Computed values

Compound & System & Method & Remark & Result \\
\hline
hydroxylated ($\bar{1}$11) surface of monoclinic ZrO$_{2}$ with 4.5 bridging OH groups per nm² & C atom (bonded to 3 C and Ru; one of 2 alike) of intact adsorbed Ru(EtCp)2, coverage 0.75 per nm² & r2SCAN+rVV10 & - & d$_{min}$(C–C) 1.43 Å; largest bond length d(C–C) 1.50 Å; interatomic distance between bonded C and Ru atoms 2.18 Å; height h above the top non-H atom of the adsorbate-free slab 4.3 Å \\
adsorbate-free W (110) facet & C atom (bonded to 3 C, and to W of the surface) of intact adsorbed Pt(MeCp)Me3, coverage 0.88 per nm² & r2SCAN+rVV10 & partly dissociated, with a bond stretched by over 18%; at best metastable, as a reacted form is lower & d$_{min}$(C–C) 1.45 Å; largest bond length d(C–C) 1.50 Å; C–W bond length to the surface 2.63 Å; height h above the top non-H atom of the adsorbate-free slab 2.2 Å \\